orthorhombic germanium monosulfide [Pnma, orthorhombic] was studied in PBEsol, with the gap widened to HSE06's, where its high-frequency dielectric constant with the band gap corrected to the HSE06 value equals 10.8 and its static dielectric constant with the band gap corrected to the HSE06 value equals 18.7.
Within PBEsol, with the gap widened to HSE06's, tetragonal potassium platinum hydride (K₂PtH₄) [P4/mmm, tetragonal] (carriers: electrons) is found to have a high-frequency dielectric constant with the band gap corrected to the HSE06 value of 3.3 and a static dielectric constant with the band gap corrected to the HSE06 value of 6.6.